the gas-phase reaction SnF4 + H2O → SnF3(OH) + HF; PBE0-D3(BJ) (remark: not checked against measurements; the saddle lies below the separated products; the reactants first form a complex; the barrier from the reactants' complex may be much higher); activation enthalpy at 298 K (one step, from separated reactants): -8.0 kJ/mol; activation entropy at 298 K and 1 bar (one step, from separated reactants): -135 J/(mol K)